Calculated properties

Crystal, Symmetry, Theory, Result
orthorhombic Sr2ScAlSe5, "Cmc2_1, orthorhombic", r2SCAN+rVV10, average volume of strontium atoms by Bader partitioning 19.1 Å3; average volume of scandium atoms by Bader partitioning 10.9 Å3; average volume of aluminum atoms by Bader partitioning 6.1 Å3; average volume of selenium atoms by Bader partitioning 35.0 Å3
orthorhombic K2EuTa5O15, "Pbam, orthorhombic", DFT (r2SCAN), average volume of potassium atoms by Bader partitioning 18.6 Å3; average volume of europium atoms by Bader partitioning 14.7 Å3; average volume of tantalum atoms by Bader partitioning 9.0 Å3; average volume of oxygen atoms by Bader partitioning 14.1 Å3
rhombohedral Zn2GaCr3Se8, "R-3m, rhombohedral", DFT (r2SCAN), average volume of zinc atoms by Bader partitioning 15.1 Å3; average volume of gallium atoms by Bader partitioning 11.7 Å3; average volume of chromium atoms by Bader partitioning 10.7 Å3; average volume of selenium atoms by Bader partitioning 27.7 Å3
perovskite EuPdH3, -, DFT (r2SCAN), average volume of europium atoms by Bader partitioning 18.6 Å3; average volume of palladium atoms by Bader partitioning 18.4 Å3; average volume of hydrogen atoms by Bader partitioning 5.8 Å3
Hf3Ti4TaN8, R-3m, DFT (r2SCAN), average volume of hafnium atoms by Bader partitioning 10.5 Å3; average volume of titanium atoms by Bader partitioning 8.2 Å3; average volume of tantalum atoms by Bader partitioning 11.1 Å3; average volume of nitrogen atoms by Bader partitioning 11.5 Å3
orthorhombic RhInGa2, "Cmcm, orthorhombic", DFT (r2SCAN), average volume of rhodium atoms by Bader partitioning 19.0 Å3; average volume of indium atoms by Bader partitioning 18.4 Å3; average volume of gallium atoms by Bader partitioning 15.9 Å3
monoclinic C16H16I2O14Zn2, "C2, monoclinic", r2SCAN+rVV10, average volume of zinc atoms by Bader partitioning 9.3 Å3; average volume of hydrogen atoms by Bader partitioning 3.3 Å3; average volume of carbon atoms by Bader partitioning 8.9 Å3; average volume of oxygen atoms by Bader partitioning 16.7 Å3; average volume of iodine atoms by Bader partitioning 48.0 Å3
orthorhombic Ba3GeO, "Pnma, orthorhombic", r2SCAN+rVV10, average volume of barium atoms by Bader partitioning 29.0 Å3; average volume of germanium atoms by Bader partitioning 49.2 Å3; average volume of oxygen atoms by Bader partitioning 16.3 Å3
tetragonal La2Rh3GaGe4, "P-4m2, tetragonal", DFT (r2SCAN), average volume of lanthanum atoms by Bader partitioning 21.2 Å3; average volume of rhodium atoms by Bader partitioning 20.4 Å3; average volume of gallium atoms by Bader partitioning 16.6 Å3; average volume of germanium atoms by Bader partitioning 17.5 Å3
monoclinic Ca4Zn3Ga5, "Pm, monoclinic", DFT (r2SCAN), average volume of calcium atoms by Bader partitioning 14.4 Å3; average volume of zinc atoms by Bader partitioning 21.7 Å3; average volume of gallium atoms by Bader partitioning 25.2 Å3
trigonal Hf2MoC3, "P-3m1, trigonal", DFT (r2SCAN), average volume of hafnium atoms by Bader partitioning 10.7 Å3; average volume of molybdenum atoms by Bader partitioning 11.7 Å3; average volume of carbon atoms by Bader partitioning 12.3 Å3
tetragonal SrRhPF, "P4/nmm, tetragonal", DFT (r2SCAN), average volume of strontium atoms by Bader partitioning 17.0 Å3; average volume of rhodium atoms by Bader partitioning 17.5 Å3; average volume of phosphorus atoms by Bader partitioning 21.5 Å3; average volume of fluorine atoms by Bader partitioning 14.1 Å3
monoclinic Re3P4, "C2/m, monoclinic", DFT (r2SCAN), average volume of rhenium atoms by Bader partitioning 14.3 Å3; average volume of phosphorus atoms by Bader partitioning 14.8 Å3
hexagonal Ni6BP2, "P-62m, hexagonal", DFT (r2SCAN), average volume of nickel atoms by Bader partitioning 9.5 Å3; average volume of boron atoms by Bader partitioning 7.7 Å3; average volume of phosphorus atoms by Bader partitioning 12.4 Å3
monoclinic RbIn3Br6, "P2_1/c, monoclinic", r2SCAN+rVV10, average volume of rubidium atoms by Bader partitioning 29.1 Å3; average volume of indium atoms by Bader partitioning 26.4 Å3; average volume of bromine atoms by Bader partitioning 38.1 Å3
cubic NbCo4Ir, "F-43m, cubic", DFT (r2SCAN), average volume of niobium atoms by Bader partitioning 12.7 Å3; average volume of cobalt atoms by Bader partitioning 10.7 Å3; average volume of iridium atoms by Bader partitioning 18.8 Å3